r2SCAN+rVV10 predicts that C13H12F3N5 (P-1) has a distance to the next valence band of 0.20 eV.